Computed values

According to r2SCAN meta-GGA, a substitutional Zr impurity at the Hf site in PdHfSi [Pnma, No. 62] (1 in 16) has a substitution energy of -0.2 eV.
At the PET-OMat-S+D3(BJ) (machine-learned potential) level, a substitutional Sb impurity at the Te site in Zn₃BeTe₄ [P4̄3m, No. 215] (1 in 16) shows a substitution energy of 1.3 eV.
At the GAM level, a substitutional Nb impurity at the Ni site in L12 Ni₃Ge [Pm3̄m, No. 221] (1 in 24) shows a substitution energy of 1.1 eV.
According to GGA-PBEsol, a substitutional P impurity at the Se site (site 2 of 3) in Zn₅HgSe₃Te₃ [P3m1, No. 156] (1 in 12) has a substitution energy of 1.6 eV.
According to r2SCAN meta-GGA, a substitutional Sn impurity at the Sb site (site 3 of 5) in Al₂Ga₄AsSb₅ [P3m1, No. 156] (1 in 20) has a substitution energy of 1.1 eV.
At the r²SCAN+D3(BJ) level, a substitutional P impurity at the Se site (site 5 of 5) in ordered Hf₀.₈Zr₀.₂SSe [Cm, No. 8] (1 in 10) shows a substitution energy of 2.4 eV.
According to PET-OMat-S (machine-learned potential), a substitutional Mg impurity at the Ga site (site 3 of 5) in Ga₅In₂P₃Sb₄ [P1, No. 1] (1 in 15) has a substitution energy of 0.3 eV.
At the GGA-PBEsol level, a substitutional Pt impurity at the Au site (5-fold site) in Al₄Au₂YSi [P4/nmm, No. 129] (1 in 8) shows a substitution energy of -1.3 eV.
According to WC, Li substituting for Pd in PdAl2 [Fm-3m] (1 in 8) (remark: doubtful: it includes the strain energy of another functional's geometry) has a substitution energy of 2.6 eV.
According to MACE-MPA-0 (machine-learned potential), a substitutional Cd impurity at the Ag site (next to 7 Ag, 2 Au and 2 Ga) in GaAg₇Au₃ [P3, No. 143] (1 in 21) has a substitution energy of -0.2 eV.
According to PET-OMAD-S (machine-learned potential), Sb substituting for S (next to 3 Nb) in a sheet of NiNb2S4Se2 (1 in 12) has a substitution energy of 1.7 eV.
According to HSE06 hybrid DFT, a substitutional Zn impurity at the Cu site in CuPt₃Ca₃ [Cmcm, No. 63] (1 in 6) (remark: doubtful: it includes the strain energy of another functional's geometry) has a substitution energy of -0.7 eV.
According to r2SCAN meta-GGA, a substitutional Ca impurity at the Ba site in HfBa₆O₈ [Fm3̄m, No. 225] (1 in 12) has a substitution energy of -0.2 eV.
According to GGA-PBEsol, W substituting for Zr (site 3 of 3) in HfZr5P6 [C2/m] (1 in 15) has a substitution energy of 3.5 eV.
At the SevenNet-0+D3(BJ) (machine-learned potential) level, a substitutional Se impurity at the O site (site 3 of 5) in weberite-type TaGd₃O₇ [C222₁, No. 20] (1 in 28) shows a substitution energy of 4.9 eV.
At the HSE06 hybrid DFT level, a substitutional Hg impurity at the Au site (site 2 of 2) in CuAu₃ [Pmmn, No. 59] (1 in 24) (remark: doubtful: it includes the strain energy of another functional's geometry) shows a substitution energy of 0.1 eV.
At the AM05 level, Mn substituting for Co in CoPtNi2Al4 [P4mm] (1 in 4) (remark: doubtful: it includes the strain energy of another functional's geometry) shows a substitution energy of 0.6 eV.
At the GGA-PBEsol level, a substitutional Cd impurity at the Al site (10-fold site) in AlLa [Cmcm, No. 63] (1 in 16) (remark: doubtful) shows a substitution energy of 0.4 eV.
According to HSE06 hybrid DFT, Hf substituting for Ti (next to 6 Ge, 4 Si, 2 Ti and 2 W) in Ti3WGe4Si4 [P2] (1 in 6) has a substitution energy of 0.2 eV.
According to PET-OMat-S (machine-learned potential), a substitutional Pb impurity at the Mg site in Mg₂BaGe₂ [I4/mmm, No. 139] (1 in 10) has a substitution energy of 0.9 eV.
According to PET-OMat-S (machine-learned potential), Mn substituting for Ru (site 3 of 3) in Ru5NiAl6 [P4/mmm] (1 in 20) has a substitution energy of 0.5 eV.
According to PET-OMat-S (machine-learned potential), a substitutional Hg impurity at the Tl site in TlRbI₂ [R3m, No. 160] (1 in 7) has a substitution energy of 1.6 eV.
According to HSE06 hybrid DFT, a substitutional As impurity at the Te site in SnAg₂Se₂Te [Cm, No. 8] (1 in 6) (remark: doubtful: it includes the strain energy of another functional's geometry) has a substitution energy of 1.1 eV.
According to r2SCAN meta-GGA, a substitutional I impurity at the Se site (3-fold site) in a sheet of HfSe₃ (1 in 48) (remark: doubtful) has a substitution energy of 0.5 eV.
According to GGA-PBEsol, a substitutional Lu impurity at the Y site in Al₃AuY₃Ge₂ [P31m, No. 157] (1 in 9) has a substitution energy of 0.2 eV.
At the r²SCAN+rVV10 level, As substituting for Co in Co2HfSi2 [I4/mmm] (1 in 10) shows a substitution energy of 3.4 eV.
According to GGA-PBEsol, Hg substituting for Ga in Sc6Ga2N [Fm-3m] (1 in 8) has a substitution energy of 0.0 eV.
At the HSE06 hybrid DFT level, a substitutional N impurity at the O site (site 3 of 4) in mullite-type Fe₄Bi₂O₉ (1 in 18) (remark: not the ground state) shows a substitution energy of 5.5 eV.
At the PET-OMAD-S (machine-learned potential) level, a substitutional Pb impurity at the Zr site (6-fold site) in AlZr₃C₂ MAX phase (1 in 18) shows a substitution energy of 7.1 eV.
According to DFT-LDA, a substitutional Br impurity at the Se site (site 2 of 3) in Pb₆Se₅Te [Pmmm, No. 47] (1 in 20) (remark: doubtful: it includes the strain energy of another functional's geometry) has a substitution energy of -0.8 eV.
According to LAK, a substitutional Br impurity at the S site (next to 3 Sn) in SnHfS₂Se₂ [C2/m, No. 12] (1 in 8) (remark: doubtful: it includes the strain energy of another functional's geometry) has a substitution energy of 0.1 eV.
At the OFR2 level, a substitutional Te impurity at the Se site (site 1 of 2) in Sc₅SbSe₄ [C2/m, No. 12] (1 in 12) (remark: doubtful: it includes the strain energy of another functional's geometry) shows a substitution energy of 1.0 eV.